Calculated properties

Crystal	Space group	Case	Functional	Remark	Result	measured
ordered ZnS0.4Se0.2Te0.4(11-20) surface	No. 160	4.0 Å thick film	hybrid DFT (HSE06)	-	mean distance to the closest neighbouring atom 2.379 Å; distance between the top and bottom atomic planes of the slab 2.930 Å; minimum distance between any two atoms 2.253 Å	-
ordered InP0.5Sb0.5(10-10) surface	No. 164	3.4 Å thick film	HISS	doubtful	density of states within about 0.2 eV of the Fermi energy 0.228 states/eV per atom	-
Y4AgZn	No. 123	-	rev-vdW-DF2	doubtful: it includes the strain energy of another functional's geometry	formation energy from the elements -0.21 eV/atom	-
NaBi3O4Br2(110) surface	No. 38	7.8 Å thick film	HISS	-	ionisation energy 6.37 eV	-
CdS	No. 8	In replacing Cd (site 6 of 6), sublattice concentration 1/18	hybrid DFT (HSE06)	doubtful: the k-mesh, or the interpolation on it, may be too coarse	substitution energy E_sub 1.17 eV	-
Ba2Sc2O5	C2/c	H substituting for O (site 2 of 4), 1 in 20	B3PW91	doubtful: a hybrid seldom loses a moment, so this one has probably kept a false state from its start	theoretical max. energy gap near EF 3.257 eV; theoretical electronic gap between occupied and empty levels 0.000 eV; total spin moment ms of the cell 0.000 Bohr magnetons; largest atomic spin magnetic moment 0.000 Bohr magnetons	-
zinc blende ZnO	-	Fe replacing Zn, sublattice concentration 1/16	r²SCAN+rVV10	doubtful: the moment doesn't fit the electron count, so bands are partly filled on this k-mesh	theoretical max. energy gap near EF 0.945 eV; theoretical electronic gap between occupied and empty levels 0.000 eV	undoped ZnO (zinc blende, F-43m): band gap 3.27 eV
ordered Ga0.2Al0.8P0.8As0.2(100) surface	No. 44	5.8 Å thick film	DFT (PBEsol)	-	electron affinity χ 5.20 eV	-